DFT results

* ferroelectric orthorhombic HfO2, nearest-neighbor Ta_Hf–Sr_Hf pair, charge -2, spin 1/2, about C1 symmetry, nucleus: Hf with 7 O at 2.03 to 2.25 Å, 3.37 Å from the atom with the most spin: HSE06 (remark: hardly checked against measurements for such a metal; the electron may be partly the host's own; the isotropic part lacks core polarization) smallest-magnitude principal value of the ¹⁷⁷Hf hyperfine tensor 7.64 MHz, principal component of A(¹⁷⁷Hf) with the second-largest magnitude 8.30 MHz, largest-magnitude principal value of the ¹⁷⁷Hf hyperfine tensor 8.71 MHz